Calculated properties

1. clean Co(0001), Cl atom (bonded to 3 Co of the surface) of the adsorbed product of the step SiCl4 → SiCl3* + Cl*, coverage 1.19 per nm²: r2SCAN ΔSCF on r2SCAN+rVV10 geometries (remark: not checked against measurements; the product may have lower forms) Cl 2p3/2 BE shift (after adding the work function of the surface without adsorbates, reference: Cl attached to Si in SiCl₄ vapor) -3.10 eV, Cl 2p3/2 BE shift, initial-state part (adsorbate-free surface WF added, reference: Cl bonded to Si in gas-phase SiCl₄) 0.16 eV, electronic relaxation part of the work-function-corrected chlorine 2p3/2 XPS shift vs. Cl attached to Si in SiCl₄ vapour (Φ of the adsorbate-free surface added) -3.26 eV
2. adsorbate-free (111) surface of CoSi₂ with Si/Co/Si as its top three atomic layers, surface Si atom (bonded to 3 Co and 2 Si, and to Cl of the adsorbate; level with the adsorbate-free surface's top heavy atom; one of 2 alike) beside intact adsorbed MoCl5, coverage 0.91 per nm²: r2SCAN ΔSCF on r2SCAN+rVV10 geometries (remark: its lab check passed, but had no case like this; at best metastable, as a reacted form is lower) Si 2p3/2 binding energy (referenced to the Fermi level, calibrated to one measured line) 99.15 eV, EB(Si 2p3/2) − EB(substrate Si 2p3/2) -0.24 eV, Si 2p3/2 core-level shift excluding final-state screening, relative to the same line of the substrate 0.04 eV, final-state relaxation term in BE(Si 2p3/2) − BE(substrate Si 2p3/2) -0.28 eV
3. cubic magnesium oxide (No. 225), Cu substituting for Mg, net spin 2 μB at charge +1 and 1 μB at charge 0: r2SCAN + one-dimensional multiphonon theory with HSE06 coupling (remark: from an extrapolated curve; other routes probably dominate; such values missed their lab check badly, and real capture can be far faster) direct nonradiative multiphonon hole capture cross section at T = 300 K, initial charge state 0 2e-19 cm²
4. monoclinic ZrO2 (P21/c), Se on O's site, on the O site with 4 Zr neighbours at a mean 2.21 Å, net spin 0 μB at charge +4 and 1 μB at charge +3, in a metastable form at charge +3: HSE06 (remark: it has rearranged away from the named sites; one charge is never the lowest (negative U); the carrier changes its orbital on the way; the host also self-traps holes; such barriers missed their lab check, and real ones can be far lower) classical barrier to hole trapping by the defect in charge state +3, from configuration-coordinate curves 0.08 eV, Eb (Marcus), hole capture, q = +3 0.09 eV
5. bromellite (beryllium oxide), Nb substituting for Be: r²SCAN (remark: the spin is unsure) number of unpaired electrons (q = +3) 0.0, number of unpaired electrons (q = +2) 1, number of unpaired electrons (q = +1) 2, number of unpaired electrons (q = -1) 0.0, number of unpaired electrons (q = -2) 1, number of unpaired electrons (q = -3) 0.0
6. cubic indium phosphide (No. 216), H interstitial defect, charge 0, spin 1/2, about C3v symmetry, nucleus: P with 1 H at 1.46 Å and 3 In at 2.57 Å, 3.02 Å from the atom with the most spin: HSE06 (remark: this charge is never the stable one; the isotropic part lacks core polarization) ³¹P Fermi contact hyperfine constant 285 MHz, b(³¹P) (A∥ = a + 2b) -15.9 MHz
7. TaC (Fm-3m), free-standing 0.63 nm thick (110) film, 4 atomic layers, 300 K, current along [1-10]: RPBE on rescaled r2SCAN geometries (remark: not checked against measurements) width-normalized ballistic conductance 6.11 G₀/nm, ballistic conductance per unit area 0.744 ×10¹⁵ S/m², (G_bal/A)/(G_bal/A)_bulk 0.703, σ/σ_bulk (same constant τ) 0.461
8. XeF2 adsorbed on bare bixbyite Y2O3(111), coverage 0.52 per nm², reacted: split into Xe (on Y) and 2 × F (on Y), 2 Xe-F bonds opened: HSE06-D3//r2SCAN+rVV10 (remark: not checked against measurements; other products may be lower) reactive adsorption energy E_ads vs. gas-phase adsorbate (more negative = stronger binding) -3.59 eV
9. reaction RhCp(CO)2* → Rh(cyclo[CCHCHCHCH])(CO)2* + H* on Rh(211) precovered with 7.9 NH per nm², 1.78 nm² cell: optB88-vdW//rev-vdW-DF2 (remark: the same calculation in rev-vdW-DF2 missed its lab check on clean surfaces' barriers; an adsorbate's ring lies on the surface, and has nearly left its metal; the barrier may be too low, as DFT didn't follow the whole path; DFT didn't follow the whole path; the saddle is mainly another motion than the bond's breaking) activation barrier relative to the adsorbed reactant 0.92 eV
10. amorphous indium gallium oxide with an atomic In:Ga ratio of 2:1, O atom (neighbours In at 2.08 Å (which has 5 O), In at 2.15 Å (5 O), In at 2.15 Å (5 O), In at 2.42 Å (6 O)), defect-free, quenched sample 1, 1 eV broadening, energy scale calibrated to ZnO's measured peak: LAK with a full core hole on r2SCAN geometries (remark: such values missed their lab check; a learned potential made the glass) oxygen K-edge photoabsorption onset (defined by σ reaching 0.25 Mb) 531.71 eV, centre of gravity of the oxygen K-edge X-ray absorption spectrum over 528–548 eV 538.27 eV, photon energy of the 1st of 3 absorption maxima at the oxygen K edge 533.5 eV, O K-edge NEXAFS peak energy (2nd peak out of 3) 538.6 eV, energy position of peak 3 of 3 in the O K-edge absorption spectrum 544.9 eV
11. clean Pt(111), ordered monolayer of the carboxylic acid C12H24O2 (R-COOH → RCOO* + ½ H2, R = undecyl), 3.75 molecules per nm², 1 per cell: BEEF-vdW on rev-vdW-DF2 geometries (remark: this kind of calculation missed its lab check; such changes were mostly too negative) ΔWF upon coating -1.73 eV
12. surface reaction SiH₂Cl₂* → SiH₂Cl* + Cl* on the (110) face of CsCl-type RuSi with mixed Ru–Si termination and 6.2 preadsorbed CO per nm², 0.97 nm² cell: harmonic transition-state theory on RPBE//rev-vdW-DF2 (remark: the reactant is unbound in this method, so this means little) log10(k1/s⁻¹), forward step, T = 200 °C 1.8, log10(k1/s⁻¹), forward step, T = 300 °C 3.7, log10(k1/s⁻¹), forward step, T = 400 °C 5.0
13. the second transition state in the aqueous oxidation of the In-P bond of In(OH)2(H2O)-PH2 (a cluster model of InP) by H2O2, 4 further explicit waters, etchant at 1 mol/L, multistep oxidation; at this point: 2 H transfers: B3LYP-D4/C-PCM In–P distance to the leaving group 2.664 angstrom, modulus of the imaginary frequency ωi 767 1/cm
14. elementary step CH₃NCCH₂* → CH₂CNCH₂* + H* on the Al/Cu-terminated η2-CuAl(001) surface, with cell axes ordered b < c < a: rev-vdW-DF2 (remark: this method missed its lab check; the barrier may be too low, as DFT didn't follow the whole path) activation barrier relative to the adsorbed reactant 1.51 eV, transition-state energy relative to the gas-phase reactant -1.27 eV
15. zinc-blende AlP (F-43m), interstitial Mn, with the pure elements as reservoirs: r2SCAN with HSE06 band edges (remark: a lower state may be missing; not checked against measurements) defect formation energy E^f for a mid-gap Fermi level 1.06 eV, ground-state defect charge for EF − EV = Eg/2 2 e
16. Si2N2O on Si(001), Si atom (bonded to 2 O at 1.58 to 1.66 Å and 2 N at 1.72 to 1.87 Å; 2.5 Å from the defect's centre; 1.4 Å into the amorphous Si2N2O from the interface) at a Si dangling bond (backed by two N and one O) (charge +1; 3.6 Å into the amorphous Si2N2O from the interface) in a stack: r2SCAN ΔSCF on HSE06 geometries (remark: atoms' shifts narrowly missed their lab check; one small model of the interface; the frozen core made Si's shifts 12% too large in test molecules) Si 2p core-level shift relative to the same atom in the defect-free structure 1.23 eV
17. amorphous mixed oxide of indium, gallium and zinc in the atomic proportions 1:3:2, O atom (bonded to 1 In, 1 Ga and 1 Zn; 3.11 Å from the defect) at an O vacancy (charge 0; the missing O was bonded to 1 In, 1 Ga and 2 Zn; nearest metals In at 1.5 Å, Zn at 1.8 Å, Ga at 2.0 Å, Zn at 2.5 Å and Ga at 3.6 Å): r²SCAN (remark: not checked against measurements; a learned potential made the glass; with the core hole its sign may differ) ΔEB(O 1s, initial state) with respect to the pristine-film O average -0.67 eV, change in the atom's initial-state O 1s binding energy on introducing the defect 0.04 eV
18. amorphous In-Ga-Zn oxide (In:Ga:Zn = 3:1:1), O atom (bonded to 2 In and 1 Ga; 3.11 Å from the defect) at an O vacancy holding two H (charge 0; as two H on metals; the missing O was bonded to 4 In; nearest metals In at 2.1 Å, In at 2.2 Å, In at 2.4 Å, In at 2.6 Å and In at 3.8 Å): r²SCAN (remark: such values missed their lab check; a learned potential made the glass; the structure isn't a minimum in HSE06) ¹⁷O QCC (C_Q) 4.34 MHz, quadrupolar asymmetry parameter ηQ 0.83
19. Na₂Si₂O₅ with an amorphous structure, reaction Na-O + H2 → Na-H + H-O of one molecule with one Na-O bond, at one 2.24 Å bond picked as typical, with the attacked Na bonded to 5 O, and the leaving O to 1 Si and 3 Na at angles of 86°, 116° and 120° to the bond: PBE0-D3(BJ) on r2SCAN+rVV10 geometries (remark: a learned potential made the glass) calculated gamma-point energy gap of the simulation cell before exposure to the molecule 6.20 eV, calculated HOMO–LUMO gap of the reactant-complex cell at Γ 5.86 eV
20. product complex of the gas-phase ligand exchange Ru(acac)2(CO)2 + AlH3 → RuH(acac)(CO)2 + AlH2(acac), singlet; acac: acetylacetonate: PBE0-D3(BJ)//ωB97X-D3(BJ) (remark: not checked against measurements) ΔH(298 K) relative to separated reactants -313.3 kJ/mol
21. Si(110) slab with H atoms on the remaining surface sites, band of the Si-H stretch of SiH bonded to three Si (the lower in wavenumber of 2 such; one mode per cell) at the reacting site after the step GaCl3(g) → GaCl2* + Cl* (at two bonded surface atoms (bare Si and bare Si)), 1.3 nm² cell: PBEsol (remark: not checked against measurements; the product may have lower forms; rough, from few k-points) infrared intensity per cell, sum of the two in-plane polarizations 130 km/mol
22. SiH₂I₂* → SiH₂I* + I* on Cl-precovered, Si-terminated tetragonal WSi₂(112) (8.0 Cl/nm²), 1.24 nm² cell: harmonic transition-state theory on r2SCAN+rVV10//rev-vdW-DF2 (remark: the same calculation in rev-vdW-DF2 missed its lab check on clean surfaces' barriers; the layer has a lower arrangement that the search missed; the surface itself rearranges; counts from the reactant's rearranged layer; the top may be too high, as its layer is in a higher form than the reactant's; may include a further rebuilding of the surface; no saddle, and the path may rise further) log10 of the reactive sticking probability at 300 °C, assuming no blocking by the layer -25.7
23. amorphous indium zinc oxide with an atomic In:Zn ratio of 5:1, In atom (bonded to 6 O; 3.32 Å from the defect) at interstitial H (charge -1; as H on metal; nearest metals Zn at 1.7 Å, In at 2.0 Å, Zn at 2.5 Å, Zn at 3.2 Å and In at 3.3 Å): r²SCAN (remark: not checked against measurements; a learned potential made the glass; usually not the lowest form at this charge; without the cell's charged background, about 0.2 eV higher per unit of positive charge; with the core hole its sign may differ) ΔEB(In 1s, initial state) with respect to the pristine-film In average -0.74 eV, change in the atom's initial-state In 1s binding energy on introducing the defect -0.01 eV
24. V2AlC (P63/mmc), Zn on Al's site: r²SCAN μ(Zn) 0 Bohr magnetons, relaxation volume -0.2 Å3, d_min(Zn-V) 2.73 angstrom, d_min(Zn-Al) 2.86 angstrom
25. Hf₂Si₂O₅N₂ with an amorphous structure, reaction Si-O + HBr → Si-Br + H-O of one molecule with one Si-O bond, at the bond with the lowest transition state found: PBE0-D3(BJ) on r2SCAN+rVV10 geometries (remark: barely checked against measurements; a learned potential made the glass; probably about 0.2 eV too low, to judge by coupled cluster on molecules; the search is unsure in glasses with a metal; the molecule may have easier ways to react; the attacked bond doesn't fully break; includes the molecule's move from another atom, where it may react more easily) barrier to reaction from the molecule's energetically most favourable state beside the bond 0.38 eV
26. amorphous mixed oxide of indium, gallium and zinc in the atomic proportions 1:4:1, O atom (bonded to 1 In, 2 Ga and 1 Zn at 1.88 to 2.20 Å), defect-free, quenched sample 3: LAK on r2SCAN geometries (remark: such values missed their lab check; a learned potential made the glass) ¹⁷O QCC (C_Q) 2.45 MHz
27. reaction Ru(C6H6)(chd)(g) + 8 O3(g) → Ru(s) + 12 CO2(g) + 7 H2(g), chd: 1,3-cyclohexadiene: CCSD(T) with measured sublimation enthalpies reaction enthalpy at 298 K -63.62 eV
28. Ni(CH2CHCH2)2 adsorbed on Ni/Si-terminated NiSi(111) precovered with 2.6 Si per nm², 1.16 nm² cell: RPBE//rev-vdW-DF2 (remark: the same calculation in rev-vdW-DF2 missed its lab check on clean surfaces) energy of adsorption (negative = exothermic) -0.43 eV, change in adsorption energy relative to the clean surface (positive = weaker binding) 1.35 eV
29. pristine surface of amorphous Al₂O₃, surface O atom (bonded to 2 Al, and to W of the adsorbate; 0.1 Å below the adsorbate-free surface's top heavy atom) beside reacted WF6 (split into F5W (on Al and O) and F (on Al)), coverage 0.90 per nm²: r2SCAN+rVV10 (remark: one small patch, and a learned potential made the glass; other products may be lower) d_min(O–Al) 1.86 angstrom, d_max(O–Al) 2.01 angstrom, surface–adsorbate O–W bond length 1.89 angstrom
30. monoclinic IGZO (No. 10), W substituting for In adjacent to Sn substituting for Ga, with its cations ordered, on the In site with 6 O neighbours at a mean 2.19 Å, net spin 1 μB at charge +3 and 2 μB at charge +2: HSE06 (remark: the same atoms are lower as another defect; the pair isn't bound at some charges; such values missed their lab check) E_rel (q = +3, from the q = +2 geometry) 0.94 eV, Huang-Rhys parameter for charge state +3, from the relaxed geometry of charge state +2 26, ħΩ (charge +3, +3/+2 configuration coordinate) 31 meV, ħΩ (charge +2, +3/+2 configuration coordinate) 30 meV, full width at half maximum of the emission band at 0 K for hole capture at charge +2 0.45 eV
31. gaseous AlCl3(AsH3), name: (arsine)trichloroaluminium: binary-encounter-Bethe (BEB) theory on G0W0 levels//ωB97X-D3(BJ) (remark: not checked against measurements) σ_ion (total, electron impact, 12 eV) 0.224 Å², σ_ion (total, electron impact, 15 eV) 2.64 Å², σ_ion (total, electron impact, 20 eV) 7.39 Å², σ_ion (total, electron impact, 30 eV) 13.4 Å², σ_ion (total, electron impact, 50 eV) 17.6 Å², σ_ion (total, electron impact, 70 eV) 18.0 Å²
32. diffusion of B along the Cu(111)–TaN(0001) coincidence boundary, with N-terminated WC-type TaN, matched at 4:3 surface cells, rotated by 30°, TaN strained by -0.6% and -0.6%: RPBE (remark: the same calculation in r2SCAN missed its lab check; an idealized interface) interstitial B migration energy along [1̄01] 0.82 eV, interstitial B migration energy along [12̄1] 0.82 eV